Computed values

MgHgSe2 (Pna21), (100) slab, 14.8 Å thin film
functional: TM
remark: doubtful: it includes the strain energy of another functional's geometry
surface energy per unit area: 0.32 J m⁻²

potassium tetrachloroferrate(III) (P21/c), (001) slab, 9.7 Å thin film
functional: r²SCAN+rVV10
remark: doubtful: it includes the strain energy of another functional's geometry
surface energy per unit area: 0.12 J m⁻²

La2ZnVO6 (R-3), (11-20) slab, 5.6 Å thin film
functional: PBEsol+SOC
remark: doubtful: it includes the strain energy of another functional's geometry
surface energy per unit area: 0.81 J m⁻²

RhCu2Al3 (P-3m1), (11-20) slab, 4.2 Å thin film
functional: PBEsol
surface energy per unit area: 1.52 J m⁻²

CdInSbS (R3m), (11-20) slab, 4.4 Å thin film
functional: r²SCAN
surface energy per unit area: 0.30 J m⁻²

LaNi2Al5 (Immm), (010) slab, 14.0 Å thin film
functional: SG4
remark: doubtful: it includes the strain energy of another functional's geometry
surface energy per unit area: 1.79 J m⁻²

CsLiMgS2 (I-4m2), (100) slab, 6.2 Å thin film
functional: HSE06
surface energy per unit area: 0.63 J m⁻²

HfZrAg (I4mm), (110) surface, 6.8 Å film
functional: r²SCAN
surface energy per unit area: 1.96 J m⁻²

Y6AsN2S2 (C2/m), (110) slab, 10.6 Å thin film
functional: SevenNet-0 (machine-learned potential)
surface energy per unit area: 0.62 J m⁻²

Sc2AgGa (P4/mmm), (110) surface, 7.0 Å film
functional: r²SCAN+SOC
surface energy per unit area: 1.28 J m⁻²

MoPd2Si3 (Pmc21), (110) surface, 9.6 Å film
functional: PBEsol
surface energy per unit area: 2.06 J m⁻²

ZrAu3 (Pmmn), (100) slab, 7.2 Å thin film
functional: HISS+SOC
remark: doubtful: it includes the strain energy of another functional's geometry
surface energy per unit area: 1.55 J m⁻²

bismuth phosphate (Cmcm), (100) slab, 3.5 Å thin film
functional: PBEsol+D3(BJ)
remark: doubtful: it includes the strain energy of another functional's geometry
surface energy per unit area: 0.64 J m⁻²

Y2ScN3 (P-3m1), (11-20) slab, 6.7 Å thin film
functional: r²SCAN
surface energy per unit area: 2.21 J m⁻²

In2PSb (Ima2), (100) slab, 10.9 Å thin film
functional: PET-MAD-S 1.6 (machine-learned potential)
surface energy per unit area: 0.51 J m⁻²

Y3PS2 (P-3m1), (11-20) slab, 7.8 Å thin film
functional: r²SCAN
surface energy per unit area: 1.34 J m⁻²

YNbN2O (Pmc21), (010) slab, 18.5 Å thin film
functional: HISS
remark: doubtful: it includes the strain energy of another functional's geometry
surface energy per unit area: 0.98 J m⁻²

ScTiIr (P-62m), (10-10) slab, 15.0 Å thin film
functional: vdW-DF3-opt1
remark: doubtful: it includes the strain energy of another functional's geometry
surface energy per unit area: 2.23 J m⁻²

InGa2BAs4 (R3m), (11-20) slab, 5.9 Å thin film
functional: r²SCAN
surface energy per unit area: 0.47 J m⁻²

Hg3ZnSe2Te2 (R3m), (11-20) surface, 8.8 Å film
functional: HSE06
remark: doubtful: it includes the strain energy of another functional's geometry
surface energy per unit area: 0.08 J m⁻²

TiIr2In (P4/mmm), (110) slab, 4.2 Å thin film
functional: HSE06
remark: doubtful: it includes the strain energy of another functional's geometry
surface energy per unit area: 2.07 J m⁻²

Cu5Sb (C2/m), (010) slab, 5.6 Å thin film
functional: r²SCAN+SOC
remark: doubtful: it includes the strain energy of another functional's geometry
surface energy per unit area: 1.13 J m⁻²

double perovskite Ca2ScSbO6, (010) slab, 8.5 Å thin film
functional: r²SCAN
surface energy per unit area: 1.52 J m⁻²

Li2UN2 (P-3m1), (11-20) slab, 5.2 Å thin film
functional: PBEsol+SOC
remark: doubtful
surface energy per unit area: 1.38 J m⁻²

Mg4Co (C2/c), (001) slab, 3.9 Å thin film
functional: LDA
remark: doubtful: it includes the strain energy of another functional's geometry
surface energy per unit area: 1.09 J m⁻²

NiAuSn4 (P21/c), (010) slab, 12.7 Å thin film
functional: PBEsol
surface energy per unit area: 0.51 J m⁻²

NbGeAs (P4/nmm), (100) slab, 7.1 Å thin film
functional: r²SCAN
surface energy per unit area: 1.64 J m⁻²

wurtzite CdO (P63mc), (10-10) surface, 12.6 Å film
functional: MS-PBEl
remark: doubtful: it includes the strain energy of another functional's geometry
surface energy per unit area: 0.72 J m⁻²
measured: CdO (Fm-3m): mean surface energy 0.5 J/m² (rough surface enthalpy from heat of dissolution of powder, heat of solution calorimetry)

HfCoGe (Pnma), (100) slab, 16.0 Å thin film
functional: LDA
remark: doubtful: it includes the strain energy of another functional's geometry
surface energy per unit area: 2.51 J m⁻²

Au6Ag2Ge (Cmmm), (010) slab, 14.1 Å thin film
functional: HSE06
remark: doubtful: it includes the strain energy of another functional's geometry
surface energy per unit area: 0.91 J m⁻²

Na4TlI5 (Immm), (010) slab, 13.2 Å thin film
functional: PBEsol+D3
remark: doubtful: it includes the strain energy of another functional's geometry
surface energy per unit area: 0.21 J m⁻²

BaTeS3 (Pnma), (001) slab, 16.5 Å thin film
functional: HSE06
surface energy per unit area: 0.24 J m⁻²